Simulation summary

Task: estimate the EAM (force field) result for Fe3Ni2 in P4/mmm (-0.75% biaxial strain in the (100) plane).
Answer: E_strain 1.116 meV/atom and direction-averaged in-plane stress σ_ip (positive for tension) -2.096 GPa